DFT results

pseudomorphic nickel on platinum (100) / r2SCAN+rVV10 / biaxial coherency strain relative to the film's own unstrained face-centered cubic (100) plane (positive in tension) 13.3 % / lattice mismatch strain of the film against bcc (100) at the same volume per atom (positive if the film is stretched) 0.9 %
pseudomorphic nickel on rhodium (100) / r2SCAN+rVV10 / biaxial coherency strain relative to the film's own unstrained face-centered cubic (100) plane (positive in tension) 9.3 % / lattice mismatch strain of the film against bcc (100) at the same volume per atom (positive if the film is stretched) -2.6 %
pseudomorphic ruthenium on vanadium (100) / r2SCAN+rVV10 / lattice mismatch strain of the film against bcc (100) at the same volume per atom (positive if the film is stretched) -0.6 %
pseudomorphic nickel on zinc (0001) / r2SCAN+rVV10 / biaxial coherency strain relative to the film's own unstrained face-centered cubic (111) plane (positive in tension) 5.9 %
pseudomorphic Hf overlayer on single-layer WSe2 / r2SCAN+rVV10 / lattice misfit of the film to the substrate, relative to the film's own hcp (0001) (positive = film under tensile strain) 3.6 %
pseudomorphic Nb on clean TiC(100) / r2SCAN+rVV10 / equibiaxial mismatch strain εxx = εyy relative to the film's own bcc (100) (tensile > 0) -7.2 % / εxx = εyy relative to fcc (100) at equal atomic volume (positive = tension) 4.1 %
pseudomorphic Os on bare TiN(111), ending in Ti / r2SCAN+rVV10 / lattice misfit of the film to the substrate, relative to the film's own hcp (0001) (positive = film under tensile strain) 9.4 %
pseudomorphic Os on Rh(110) / r2SCAN+rVV10 / εxx = εyy relative to fcc (110) at equal atomic volume (positive = tension) -0.8 %
pseudomorphic Ta on Rh(100) / r2SCAN+rVV10 / equibiaxial mismatch strain εxx = εyy relative to the film's own bcc (100) (tensile > 0) -18.7 % / εxx = εyy relative to fcc (100) at equal atomic volume (positive = tension) -8.7 %
pseudomorphic Nb on clean MgO(100) / r2SCAN+rVV10 / equibiaxial mismatch strain εxx = εyy relative to the film's own bcc (100) (tensile > 0) -9.9 % / εxx = εyy relative to fcc (100) at equal atomic volume (positive = tension) 1.1 %
pseudomorphic titanium on molybdenum (100) / r2SCAN+rVV10 / lattice mismatch strain of the film against bcc (100) at the same volume per atom (positive if the film is stretched) -3.3 %
pseudomorphic iridium on rhodium (111) / r2SCAN+rVV10 / biaxial coherency strain relative to the film's own unstrained face-centered cubic (111) plane (positive in tension) -1.2 %
pseudomorphic cobalt on copper (111) / r2SCAN+rVV10 / lattice misfit of the film to the substrate, relative to the film's own hcp (0001) (positive = film under tensile strain) 2.2 %
pseudomorphic rhodium on iron (100) / r2SCAN+rVV10 / biaxial coherency strain relative to the film's own unstrained face-centered cubic (100) plane (positive in tension) 6.6 %
pseudomorphic aluminum on platinum (111) / r2SCAN+rVV10 / biaxial coherency strain relative to the film's own unstrained face-centered cubic (111) plane (positive in tension) -1.6 %
pseudomorphic nickel on aluminum (111) / r2SCAN+rVV10 / biaxial coherency strain relative to the film's own unstrained face-centered cubic (111) plane (positive in tension) 15.1 %
pseudomorphic osmium on copper (111) / r2SCAN+rVV10 / lattice misfit of the film to the substrate, relative to the film's own hcp (0001) (positive = film under tensile strain) -7.8 %
pseudomorphic zinc on magnesium (0001) / r2SCAN+rVV10 / lattice misfit of the film to the substrate, relative to the film's own hcp (0001) (positive = film under tensile strain) 22.4 % / εxx = εyy relative to fcc (111) at equal atomic volume (positive = tension) 16.8 %
pseudomorphic titanium on rhenium (0001) / r2SCAN+rVV10 / lattice misfit of the film to the substrate, relative to the film's own hcp (0001) (positive = film under tensile strain) -6.0 %
pseudomorphic zirconium on magnesium (0001) / r2SCAN+rVV10 / lattice misfit of the film to the substrate, relative to the film's own hcp (0001) (positive = film under tensile strain) -1.8 %
pseudomorphic ruthenium on palladium (110) / r2SCAN+rVV10 / εxx = εyy relative to fcc (110) at equal atomic volume (positive = tension) 3.2 %
pseudomorphic Pt on Au(110) / r2SCAN+rVV10 / biaxial coherency strain relative to the film's own unstrained face-centered cubic (110) plane (positive in tension) 4.5 %
pseudomorphic rhenium on iridium (110) / r2SCAN+rVV10 / εxx = εyy relative to fcc (110) at equal atomic volume (positive = tension) -1.2 %
pseudomorphic gold on molybdenum (100) / r2SCAN+rVV10 / biaxial coherency strain relative to the film's own unstrained face-centered cubic (100) plane (positive in tension) 8.4 % / lattice mismatch strain of the film against bcc (100) at the same volume per atom (positive if the film is stretched) -3.4 %
pseudomorphic tungsten on gold (100) / r2SCAN+rVV10 / equibiaxial mismatch strain εxx = εyy relative to the film's own bcc (100) (tensile > 0) -8.3 % / εxx = εyy relative to fcc (100) at equal atomic volume (positive = tension) 2.9 %
pseudomorphic Rh on bare MgO(100) / r2SCAN+rVV10 / biaxial coherency strain relative to the film's own unstrained face-centered cubic (100) plane (positive in tension) 10.7 % / lattice mismatch strain of the film against bcc (100) at the same volume per atom (positive if the film is stretched) -1.3 %
pseudomorphic gold on silver (110) / r2SCAN+rVV10 / biaxial coherency strain relative to the film's own unstrained face-centered cubic (110) plane (positive in tension) -0.6 %
pseudomorphic Zn on Pd(110) / r2SCAN+rVV10 / εxx = εyy relative to fcc (110) at equal atomic volume (positive = tension) 1.2 %
pseudomorphic Ni on monolayer h-BN / r2SCAN+rVV10 / biaxial coherency strain relative to the film's own unstrained face-centered cubic (111) plane (positive in tension) 2.0 %
pseudomorphic Pt on bare MgO(100) / r2SCAN+rVV10 / biaxial coherency strain relative to the film's own unstrained face-centered cubic (100) plane (positive in tension) 6.9 %
pseudomorphic silver on iridium (100) / r2SCAN+rVV10 / biaxial coherency strain relative to the film's own unstrained face-centered cubic (100) plane (positive in tension) -6.0 %
pseudomorphic Pd on clean TiN(100) / r2SCAN+rVV10 / biaxial coherency strain relative to the film's own unstrained face-centered cubic (100) plane (positive in tension) 8.6 % / lattice mismatch strain of the film against bcc (100) at the same volume per atom (positive if the film is stretched) -3.3 %